DFT results

formula	space group	method	transverse acoustic velocity v_T in polycrystalline form [km s⁻¹]	Debye temperature from elastic wave velocities [K]
Ag₃NbTe₂S₂	Cmm2, #35	PBEsol	1.617	176.2
ordered Na₂Se₂.₅S₀.₅	Cm, #8	PET-OMat-S+D3(BJ) (machine-learned potential)	1.756	205.3
SrBiSbO6	P312	MACE-MPA-0 (machine-learned potential)	2.541	335.4
YScTa₂O₈	P2, #3	MACE-MPA-0+D3(BJ) (machine-learned potential)	2.239	325.7